1. a shorted capacitor of tetragonal (P4mm) KNbO3 (001) between Ni-ended NiAl(001) electrodes, 16 cation planes thick, ending in NbO2 below and KO above, CsCl-type NiAl strained to fit the film, abrupt single-domain model, polarized toward the top interface, reached by spontaneous reversal from the opposite polarity, planes counted from the interface that the polarization points away from: r2SCAN+rVV10 (remark: not checked against measurements) mean cation Bader charge in cation plane 7 2.85 e, mean cation Bader charge in cation plane 8 0.83 e, mean cation Bader charge in cation plane 9 2.85 e, mean cation Bader charge in cation plane 10 0.83 e, mean cation Bader charge in cation plane 11 2.85 e, mean cation Bader charge in cation plane 12 0.83 e
2. zero-bias junction of FE Hf₀.₅Zr₀.₅O₂(001) (Pca2_1) with Ti-terminated TiN(111) on both sides, 8 cation planes thick, ordered alloy, rock-salt TiN strained to fit the film, single domain, polarization counted from cubic fluorite, with Sn in place of all the outermost cations at its top interface, polarized away from the top interface, planes counted from the interface that the polarization points away from: r2SCAN+rVV10 (remark: not checked against measurements; an interface reacted; the film became distorted at an interface) mean cation Bader charge in cation plane 7 2.55 e, mean cation Bader charge in cation plane 8 2.03 e